| compound | system | method | S(TS) − S(separated reactants) at 298 K and 1 bar on the singlet spin surface [J/(mol K)] | ΔE_ZPE (singlet TS minus separated reactants) [kJ/mol] |
|---|---|---|---|---|
| gas-phase reaction Cu(acac) + Si2H6 → Cu(SiH3)2(acac) | acac: acetylacetonate | ωB97X-D3(BJ) | -154.3 | 1.5 |
| protolytic elimination of CH4 from TaH(CH3)2Cl2 + H2 to form TaH2(CH3)Cl2 in the gas phase | - | ωB97X-D3(BJ) | -128.3 | 21.9 |
| gas-phase ligand-exchange reaction SiF2(CH3)2 + Al(CH3)3 → SiF(CH3)3 + Al(CH3)2F | - | ωB97X-D3(BJ) | -188.7 | 8.6 |
| gas-phase ligand-exchange reaction HfI4 + SiH(CH3)3 → HfHI3 + SiI(CH3)3 | - | ωB97X-D3(BJ) | -168.3 | 2.9 |